Calculated properties

Within PBEsol, ordered Ba₀.₂₅Ca₀.₇₅Ge₂ [R32] (-3% uniaxial deformation along [0001]) is found to have a lowest optical phonon frequency at Γ (imaginary shown as negative) of -46.40 1/cm.
CdAlBiS [R3m] was studied in PBEsol, where its mean atomic volume equals 28.2 Å3/atom.